Simulation summary

At the HSE06@PBE level, a 2D sheet of ordered In0.5Ga0.5Se0.5Te0.5 (space group R3m) (1 layer) (remark: doubtful) shows an electron affinity of 4.16 eV. At the DFT (PBEsol) level, In2CS (space group R3m) shows a unit-cell parameter a of 3.790 angstrom and a c lattice constant of 19.80 angstrom. According to DFT (PBE), Ge2SiC (space group R3m) has a DOS within ~0.2 eV of EF of 0.131 states/eV per atom. At the DFT (PBEsol) level, the (11-20) surface of Ga4C3 (space group R-3m) (6.7 Å film) shows an electron affinity of 3.43 eV. According to DFT (PBE), PbSnSSe (space group R3m) has an enthalpy of formation of -0.48 eV atom⁻¹. At the DFT (PBEsol) level, ordered Hf0.5Zr0.5VS4 (space group P1) shows an average nearest-neighbor distance around Zr (CN = 7) of 2.590 angstrom. At the RPBE level, ordered In0.5Al0.125Ga0.375P (space group P3m1) shows a harmonic mean of the directional hole effective masses of 0.275 m₀. According to DFT (PBE), InAlO3 (space group R3c) has a calculated VBM–CBM gap of 2.31 eV. According to DFT (PBE), a 2D sheet of BiSbTe3 has an electron affinity of 4.43 eV. At the r2SCAN meta-GGA level, the (110) surface of Li2RhGa (space group F-43m) (6.3 Å film) (remark: doubtful) shows a DOS within ~0.2 eV of EF of 0.198 states/eV per atom. At the DFT (PBEsol) level, the (10-10) surface of wurtzite ZnO (space group P63mc) (5.7 Å film) (remark: doubtful: it includes the strain energy of another functional's geometry) shows an E_surf of 0.86 J/m2. According to DFT (PBEsol), a neutral Mg vacancy in MgCdSn2O6 (space group R3) (40-atom cell) has a mean outward relaxation of the nearest neighbours around the defect of 0.120 angstrom and a maximum change in position of a host atom of 0.151 angstrom. At the DFT (PBEsol) level, a (010) surface slab of GaAl2P3 (about 12 Å thick ({110} on the underlying cubic axes), with N for the outermost P) shows an electron affinity of 4.03 eV. According to revPBE, the (100) surface of CoPtGe2 (space group Pmn2_1) (7.2 Å film) has a DOS within ~0.2 eV of EF of 0.752 states/eV per atom. At the r2SCAN meta-GGA level, the (11-20) surface of In2NP (space group P3m1) (3.9 Å film) shows an ionization potential of 5.53 eV. At the PET-OMAD-S+D3(BJ) (machine-learned potential) level, the (11-20) surface of ordered AlP0.5As0.5 (space group R3m) (7.9 Å film) shows an E_surf of 1.14 J/m2. According to r²SCAN+D3(BJ), a 2D sheet of ordered W0.5Mo0.5SSe (space group Cm) (3 layers) has an energy of cleavage of 0.52 J/m2. According to DFT (PBE), Ga2InN3 (space group P3m1) has a calculated width of the largest electronic gap close to EF of 0.481 eV and a calculated HOMO-LUMO gap of 0.481 eV. At the DFT (PBE) level, the (110) surface of ScTaO4 (scandium tantalate) (space group I4_1md) (4.8 Å film) (remark: doubtful: it includes the strain energy of another functional's geometry) shows an E_surf of 0.89 J/m2. At the DFT (PBEsol) level, N substituting for O (4-fold site) in InCu7O4 (space group C2/m) (1 in 12) shows a substitution energy of 2.17 eV. According to MACE-MPA-0 (machine-learned potential), nitrogen replacing oxygen (NO) (next to 2 Ca and 2 Hf) in CaHf2O5 (space group Cmcm) (1 in 20) has a substitution energy of 4.95 eV. According to DFT (PBEsol), Zn substituting for Pt in MnPtSb (space group F-43m) (12.5% Zn) has a total spin moment ms of the cell of 34 Bohr magnetons and a largest on-site spin moment of 3.920 Bohr magnetons. At the DFT (PBE) level, a neutral native oxygen interstitial (O_i) in phase V sodium sulfate (28-atom cell) shows a calculated width of the largest electronic gap close to EF of 3.955 eV and a calculated HOMO-LUMO gap of 3.955 eV. At the DFT (PBE) level, the (110) surface of gallite (copper gallium sulfide) (7.6 Å film) shows an ionization potential of 5.36 eV.